When polar orthorhombic (Pca21) HfO2 with Al on 12.5% of the cation sites and compensating vacancies on 3.12% of the O sites ((111) film at -2% biaxial strain, one quasi-random Hf28Al4O62 cell, uniform polarization reversal with oxygen crossing the cation planes, through Pbcm) is calculated with HSE06 on r2SCAN+rVV10 geometries (remark: a more distorted form of the stress-free polar phase is lower), the calculated E_g (at the transition state) is 4.9 eV.

We ran HSE06 on r2SCAN+rVV10 geometries on Ba-site co-substituted BaTiO3 perovskite (1 La + 1 Na, 8-f.u. cell) (lowest-energy configuration found, relaxed to zero stress, space group Cm) (remark: not checked against measurements) and found that its calculated E_g is 3.7 eV.

When antipolar orthorhombic ZrO2 (space group Pbca) in which lanthanum substitutes for 3.12% of the cations and hydrogen for 1.56% of the anions (cell and ions relaxed to zero stress, single Zr31LaO63H SQS cell) is calculated with r2SCAN+rVV10 (remark: not checked against measurements), the calculated E_g (counting any defect levels) is 4.3 eV.

We ran HSE06 on r2SCAN+rVV10 geometries on zb-AlN:In,Gd with In on 12.5% and Gd on 12.5% of cation sites (cell and ions relaxed to zero stress, single Al36In6Gd6N48 SQS cell) (remark: this method missed its lab check; 4f levels left out) and found that its calculated E_g (counting any defect levels) is 3.7 eV.

When rutile TiO2 with 1 Y for Ti and 1 Sb for Ti in 16 formula units (lowest arrangement found, stress-free, space group Cm) is calculated with r2SCAN+rVV10 (remark: not checked against measurements; the rutile cell can't hold a distortion that may lower it), the calculated E_g is 2.2 eV.

We ran HSE06 hybrid DFT on wurtzite ZnO with Sc on 8.33% of the cation sites and compensating vacancies on 4.17% of the cation sites (stress-free, one quasi-random Zn42Sc4O48 cell) (remark: this method missed its lab check) and found that its calculated E_g (counting any defect levels) is 2.8 eV.

We ran HSE06 on r2SCAN+rVV10 geometries on wz-AlN:Be,Si with 25% Be and 25% Si as percentages of all cation sites (cell and ions relaxed to zero stress, single Al24Be12Si12N48 SQS cell) (remark: this method missed its lab check) and found that its calculated E_g (counting any defect levels) is 5.1 eV.

We ran HSE06 on r2SCAN+rVV10 geometries on Ca-substituted ZnO in the rocksalt structure (Ca cation-site fraction 16.7%) (cell and ions relaxed to zero stress, single Zn40Ca8O48 SQS cell) (remark: this method missed its lab check) and found that its calculated E_g (counting any defect levels) is 3.2 eV.

When an antiparallel heterostructure with CdI2-type ZnBr2 as the upper layer and HfSe2 as the lower layer, AbC BaC stacked (stacking notation starts at the bottom, capitals mark anions, common in-plane lattice imposed on the layers) is calculated with r2SCAN+rVV10 (remark: not checked against measurements), the calculated E_g is 0.9 eV.

When polar orthorhombic (Pca21) Hf0.25Zr0.75O2 with Ba on 6.25% of the cation sites and compensating vacancies on 3.12% of the O sites (stress-free, one quasi-random Zr23Hf7Ba2O62 cell) is calculated with HSE06 on r2SCAN+rVV10 geometries (remark: not checked against measurements), the calculated E_g (counting any defect levels) is 5.2 eV.

When wz-AlN:Mg,Hf with 16.7% Mg and 16.7% Hf as percentages of all cation sites (ε = +2% (biaxial), (0001) film, Al32Mg8Hf8N48 SQS supercell, collective wurtzite-to-wurtzite inversion via the layered-hexagonal geometry) is calculated with HSE06 on r2SCAN+rVV10 geometries, the calculated E_g (at the transition state) is 2.0 eV.

When antipolar orthorhombic (Pbca) Hf0.5Zr0.5O2 with Al on 12.5% of the cation sites and compensating vacancies on 3.12% of the O sites (clamped to the polar phase's (001) plane at -2% biaxial strain, in its own lowest orientation, one quasi-random Hf14Zr14Al4O62 cell) is calculated with HSE06 on r2SCAN+rVV10 geometries (remark: not checked against measurements), the calculated E_g (counting any defect levels) is 5.3 eV.

When CuAlP2Se6 (monolayer, CuInP2S6-type) (relaxed from a polar start, dipole pointing up) is calculated with r2SCAN+rVV10 (remark: not checked against measurements; another form is lower than the polar one), the calculated E_g is 1.8 eV.

We ran DFT-LDA on polar orthorhombic (Pca21) ZrO2 with Al on 12.5% of the cation sites and compensating vacancies on 3.12% of the O sites, with the dopants clustered on neighbouring sites (stress-free, Zr28Al4O62 cell) (remark: not checked against measurements) and found that its calculated E_g (counting any defect levels) is 3.5 eV.

We ran HSE06 on r2SCAN+rVV10 geometries on zinc blende ZnO with Se on 4.17% of the anion sites (no applied stress or strain, modeled with a Zn48O46Se2 cell) (remark: this method missed its lab check) and found that its calculated E_g (counting any defect levels) is 2.1 eV.

We ran DFT-LDA on zb-ZnO:Li,Al with Li on 4.17% and Al on 4.17% of cation sites (cell and ions relaxed to zero stress, single Zn44Li2Al2O48 SQS cell) (remark: the same calculation in HSE06 missed its lab check) and found that its calculated E_g (counting any defect levels) is 0.8 eV.